Simulation summary

crystal & space group & system & theory & remark & ionization energy [eV] \\
\hline
α-Ga2O3 & R-3c & (0001) surface, 9.0 Å film & PBEsol & - & 6.9 \\
trigonal MgBrI & #156 & ultrathin sheet, 3-layer stack & HSE06@PBE & doubtful & 6.8 \\